gallium(III) arsenide (GaAs), Os-for-Ga substitution (Os_Ga), spin state with total moment 1 μB for defect charge 0 and 2 μB for defect charge -1 by HISS + one-dimensional multiphonon theory with HSE06 coupling (remark: the spin is unsure; from an extrapolated curve; other routes probably dominate; such values missed their lab check badly, and real capture can be far faster) => electron capture cross-section σn at 300 K via direct multiphonon emission, defect charge q = 0 before capture 2.7e-20 cm²
hexagonal lanthana (No. 164), C-for-La substitution (C_La), total magnetization (μB): 0 for q = -1, 1 for q = -2, metastable minimum for q = -1 by DD-r2SCAN + one-dimensional multiphonon theory with HSE06 coupling (remark: it has rearranged away from the named sites; one charge is never the lowest (negative U); the same atoms are lower as another defect; such values missed their lab check badly, and real capture can be far faster) => electron capture cross-section σn at 300 K via direct multiphonon emission, defect charge q = -1 before capture 2.1e-15 cm²
β-silicon nitride, C-Ti pair (C_Si–Ti_Si), total magnetization (μB): 0 for q = -2, 1 for q = -3, metastable minimum for q = -3 by HSE06 + one-dimensional multiphonon theory (remark: the spin is unsure; the repulsion is overstated; such values missed their lab check badly, and real capture can be far faster) => electron capture cross-section σn at 300 K via direct multiphonon emission, defect charge q = -2 before capture 2.6e-20 cm², electron capture cross-section σn at 150 K via direct multiphonon emission, defect charge q = -2 before capture 8.8e-22 cm², electron capture cross-section σn at 450 K via direct multiphonon emission, defect charge q = -2 before capture 1.2e-19 cm², direct multiphonon rate coefficient for electron capture at T = 300 K into the defect with initial charge q = -2 3.6e-13 cm³/s, activation energy of the electron capture cross-section near 300 K, charge state -2 0.11 eV
α-quartz silicon dioxide (No. 154), C-H pair (C_Si–H_i), total magnetization (μB): 1 for q = 0, 0 for q = -1, metastable minimum for q = 0 by HISS + one-dimensional multiphonon theory with HSE06 coupling (remark: one charge is never the lowest (negative U); such values missed their lab check badly, and real capture can be far faster) => electron capture cross-section σn at 300 K via direct multiphonon emission, defect charge q = 0 before capture 7.1e-15 cm²